Formula  Case  Theory  Remark  log10(R_Ru(0001)/R_AlN) for uptake at 150 °C  log10(R_Ru(0001)/R_AlN) for uptake at 250 °C  log10(R_Ru(0001)/R_AlN) for uptake at 350 °C
uncovered Ru(0001) vs. AlN(0001) with fractional coverages of 0.75 for NH2 and 0.25 for NH3 on the outermost Al sites  initial uptake of bis(ethylcyclopentadienyl)ruthenium after the inhibitor acetic acid (100 Pa; a layer with a one-molecule gap in each cell wherever it stays), at 10 Pa precursor  transition-state theory on r2SCAN+rVV10 (no better than guessing on published processes)  this method missed its lab check on sticking probabilities; first steps on ideal surfaces, not a film's selectivity; this approach missed its lab check on selectivity; uptake on AlN may be too low; uptake on Ru(0001) is rough  28.5  22.8  19.0